- triclinic C4H10Cl3N2O2U (space group P-1): r²SCAN+rVV10 shifted to the HSE06 gap refractive index for 589 nm light polarised at an angle of 32° to the a-axis 1.61, index of refraction at 589 nm for light polarized 40° from the c-axis 1.70, principal refractive index at 589 nm (25° from b) 1.80
- tetragonal Pb4GeS5 (space group I4): r²SCAN+rVV10 shifted to the HSE06 gap refractive index perpendicular to the c axis at 589 nm 4.77, n (E ∥ c, λ = 589 nm) 4.33
- Cu2In2SeS3 (space group C2): r²SCAN shifted to the HSE06 gap refractive index (589 nm, nearly ⊥ bc plane) 2.88, index of refraction at 589 nm for light polarized 5° from the c-axis 2.94, index of refraction for b-polarized light (589 nm) 2.95
- C10H11N3O2S (space group Cc): r²SCAN+rVV10 shifted to the HSE06 gap index of refraction at 589 nm for light polarized 40° from the c-axis 1.61, index of refraction for b-polarized light (589 nm) 1.86, refractive index for 589 nm light polarised at an angle of 33° to the a-axis 1.96